Computed values

AuRuLa$_4$ (C2/c) was studied in r2SCAN, where its a equals 8.751 Å, its lattice constant b equals 12.91 Å, its c lattice constant equals 6.548 Å, its crystallographic density D$_x$ equals 7.898 g/cm³, its mean nearest-neighbour (NN) spacing equals 2.942 Å and its lattice angle β of the conventional cell equals 103.9 degrees.
an Al$_4$V$_2$Y(101) slab (I4/mmm) (12.3-Å-thick slab) was studied in r2SCAN, where its calculated bandgap energy equals 0.0 eV.